Simulation summary

r2SCAN+rVV10 run on Rb2PtCl4 (P4/mmm) finished: total magnetic moment per atom = 0.0 μB per atom
r2SCAN+rVV10 run on Cs2Cu2SnTe4 (C222) finished: total magnetic moment per atom = 0.0 μB per atom
r2SCAN+rVV10 run on TaSe2Cl2 (C2/m) finished: total magnetic moment per atom = 0.0 μB per atom
r2SCAN run on Li3Be2I7 (C2) finished: total magnetic moment per atom = 0.0 μB per atom